Simulation summary

With DFT-r2SCAN, we obtain for tetragonal HfTi2CN2 (I4/mmm, No. 139) (-3% strain applied along the [001] axis) a mean transverse strain of 0.596 %.
With DFT-PBE, we obtain for PbSi5Ge6 (P3m1) (-2% uniaxial strain along [0001]) a mean transverse strain of 0.453 %.
Calculations on tetragonal NiCuAl2 intermetallic (P4/mmm, No. 123) (+2% strain applied along the [001] axis) with DFT-PBEsol yield a mean transverse strain of -0.787 %.
With DFT-PBEsol, we obtain for tetragonal scandium indium gallium nitride Sc3InGaN5 (I4mm, No. 107) (-1% strain applied along the [001] axis) a mean transverse strain of 0.282 %.
With DFT (LDA), we obtain for trigonal ordered Sn0.25Si0.25Ge0.5 (P3m1, No. 156) (+3% strain applied along the [11-20] axis) a mean transverse strain of -0.677 %.
Calculations on trigonal TaHf2S5Se (P3m1, No. 156) (+1% strain applied along the [1-100] axis) with PBE+D3(BJ) yield a mean transverse strain of -0.172 %.
With rev-vdW-DF2, we obtain for trigonal Mo3WS4Te4 (P3m1, No. 156) (-2.25% strain applied along the [11-20] axis) a mean transverse strain of 0.436 %.
Calculations on rhombohedral InScB2O6 (R-3, No. 148) (+1.2% strain applied along the [1-100] axis) with DFT-PBEsol yield a mean transverse strain of -0.420 %.